Simulation summary

(101) surface of α-cristobalite SiO₂ with a single-silanol density of 4.9 nm⁻², C atom (in C10H25HfN2O; bonded to 2 H, N and C; one of 2 alike) of the adsorbed product of the step O-Hf(NEtMe)3* + tBuOH → O-Hf(NEtMe)2(OtBu)* + HNEtMe (earlier: Hf(NEtMe)4 binds at O-H and loses NEtMe as HNEtMe), coverage 0.61 per nm²
functional: r2SCAN on r2SCAN+rVV10 geometries
remark: the product may have lower forms
ground-state Bader charge of C: 0.46 e
net Bader charge of the core-ionized carbon atom, core-hole charge included: -0.73 e
core-hole-induced increase in the adsorbate's Bader electron count (overestimates CT): 0.07
highest minus lowest initial-state C 1s core-level shift (CLS) among like atoms: 0.06 eV

clean Ru(0001), C atom (bonded to 3 H and N; one of 6 alike) of intact adsorbed ZrCp(NMe2)3, coverage 0.99 per nm²
functional: r2SCAN on r2SCAN+rVV10 geometries
ground-state Bader charge of C: 0.33 e
net Bader charge of the core-ionized carbon atom, core-hole charge included: -0.78 e
core-hole-induced increase in the adsorbate's Bader electron count (overestimates CT): 0.62
highest minus lowest initial-state C 1s core-level shift (CLS) among like atoms: 0.11 eV